Within r²SCAN, BaLaMgRuO6 (I-4) is found to have a barium 5p occupation number per atom of 5.9, a mean energy of the filled barium 5p states measured from the valence band edge of -10.57 eV, a lanthanum 5d occupation number per atom of 1.2, a mean energy of the filled lanthanum 5d states measured from the valence band edge of -3.16 eV, a lanthanum 4f occupation number per atom of 0.2 and a mean energy of the filled lanthanum 4f states measured from the valence band edge of -2.28 eV.

SrY2Sn9 (P4/mmm) was studied in r²SCAN, where its yttrium 4d occupation number per atom equals 2.2, its normalized first moment of the occupied Y 4d projected density of states about E_F equals -2.91 eV, its tin 5s occupation number per atom equals 1.6, its normalized first moment of the occupied Sn 5s projected density of states about E_F equals -7.09 eV, its tin 5p occupation number per atom equals 2.6 and its normalized first moment of the occupied Sn 5p projected density of states about E_F equals -3.07 eV.

Within r²SCAN, Pt5Zn4In (P4/mmm) is found to have an indium 5p occupation number per atom of 2.3 and a normalized first moment of the occupied In 5p projected density of states about E_F of -5.08 eV.

ordered CdTe0.25Se0.75 (R3m) was studied in r2SCAN+rVV10, where its cadmium 4d occupation number per atom equals 10, its mean energy of the filled cadmium 4d states measured from the valence band edge equals -8.42 eV, its tellurium 5s occupation number per atom equals 1.9, its mean energy of the filled tellurium 5s states measured from the valence band edge equals -10.86 eV, its tellurium 5p occupation number per atom equals 5.1 and its mean energy of the filled tellurium 5p states measured from the valence band edge equals -2.05 eV.

Rb2TlUCl8 (P2/m) was studied in r2SCAN+U, where its rubidium 4p occupation number per atom equals 6.0, its mean energy of the filled rubidium 4p states measured from the valence band edge equals -9.88 eV, its thallium 6s occupation number per atom equals 2.0, its mean energy of the filled thallium 6s states measured from the valence band edge equals -3.51 eV, its thallium 6p occupation number per atom equals 0.6 and its uranium 6d occupation number per atom equals 2.4.

Within r²SCAN, Ba2Pt4AgZn3 (P-4m2) is found to have a barium 5p occupation number per atom of 6.0, a normalized first moment of the occupied Ba 5p projected density of states about E_F of -13.08 eV, a platinum 5d occupation number per atom of 9.4, a normalized first moment of the occupied Pt 5d projected density of states about E_F of -2.66 eV, a silver 4d occupation number per atom of 9.9 and a normalized first moment of the occupied Ag 4d projected density of states about E_F of -4.54 eV.

Within r2SCAN+rVV10, RhIrTe4 (P2/m) is found to have a rhodium 4d occupation number per atom of 8.4, a normalized first moment of the occupied Rh 4d projected density of states about E_F of -2.56 eV, an iridium 5d occupation number per atom of 8.1, a normalized first moment of the occupied Ir 5d projected density of states about E_F of -2.78 eV, a tellurium 5s occupation number per atom of 1.8 and a normalized first moment of the occupied Te 5s projected density of states about E_F of -11.54 eV.

Within r²SCAN, Ni4ZnN (C2/c) is found to have a nickel 3d occupation number per atom of 8.8, a normalized first moment of the occupied Ni 3d projected density of states about E_F of -2.03 eV, a zinc 3d occupation number per atom of 10, a normalized first moment of the occupied Zn 3d projected density of states about E_F of -7.33 eV, a nitrogen 2p occupation number per atom of 4.3 and a normalized first moment of the occupied N 2p projected density of states about E_F of -7.42 eV.